DFT results

polar orthorhombic (Pca21) Hf$_{0.75}$Zr$_{0.25}$O$_2$ with Si on 3.12% of the cation sites, 0 GPa, Hf$_{23}$Zr$_8$SiO$_{64}$ quasirandom supercell, single configuration, single domain, 1-axis on the long axis, 3-axis on the polarization vector as defined from cubic fluorite
functional: r2SCAN+rVV10
remark: not checked against measurements
elastic constant C11: 342 GPa
elastic constant C22: 380 GPa
elastic constant C33: 391 GPa
elastic constant C23: 128 GPa
elastic constant C13: 100 GPa
elastic constant C12: 122 GPa

Sc-doped wurtzite Zn$_{0.67}$Mg$_{0.33}$O with Sc on 8.33% of cation sites and charge-compensating vacancies on 4.17% of cation sites, zero external stress, random alloy modelled by one Zn$_{26}$Mg$_{16}$Sc$_4$O$_{48}$ SQS, no domain walls
functional: PBEsol
remark: not checked against measurements
elastic constant C11: 180 GPa
elastic constant C12: 109 GPa
elastic constant C13: 96 GPa
elastic constant C33: 115 GPa
elastic constant C44: 40 GPa

layer-ordered wurtzite AlN with all dopants in every second basal plane (Mg on 25% and Zr on 25% of all cation sites), Al$_{24}$Mg$_{12}$Zr$_{12}$N$_{48}$ supercell, zero stress, monodomain
functional: r2SCAN+rVV10
remark: not checked against measurements
elastic constant C11: 268 GPa
elastic constant C12: 120 GPa
elastic constant C13: 117 GPa
elastic constant C33: 197 GPa
elastic constant C44: 72 GPa

vacancy-compensated La-doped Pca2₁ HfO$_2$, La on 6.25% of cation sites and vacancies on 1.56% of O sites, (001) film with ε$_{xx}$ = ε$_{yy}$ = 0% in the film plane, one quasirandom Hf$_{30}$La$_2$O$_{63}$ supercell, monodomain, index 1 for the long axis, index 3 for the polarization direction relative to fluorite
functional: LDA
remark: not checked against measurements
elastic constant C11: 389 GPa
elastic constant C22: 380 GPa
elastic constant C33: 376 GPa
elastic constant C23: 134 GPa
elastic constant C13: 128 GPa
elastic constant C12: 157 GPa